[DFT-PBEsol] Pb5S2Se2Te [R3m], +1% uniaxial strain along [0001]: volume = 28.3 Å³/atom
[DFT (r2SCAN)] tetragonal Al₃BN₂P₂ [P-4m2]: volume = 12.8 Å³/atom